Computed values

amorphous-phase InGaZnO₄, Ga atom (bonded to 5 O; to 4 O without the defect; 2.32 Å from the defect) at interstitial H (charge +1; as a hydroxyl; nearest metals Ga at 2.3 Å, Zn at 2.6 Å, In at 2.8 Å, In at 2.9 Å and In at 3.0 Å); r²SCAN (remark: such values missed their lab check; a learned potential made the glass; includes a lasting rearrangement of the glass); ⁷¹Ga quadrupolar coupling constant C_Q -17.1 MHz; electric field gradient asymmetry parameter 0.41